Computed values

[DFT (r2SCAN)] orthorhombic Cu4 Si2 Y1(0 4 1) slab (Cmmm) (remark: on (041), next to Cu and Si): energy of H2's fragments side by side in r2SCAN = -0.35 eV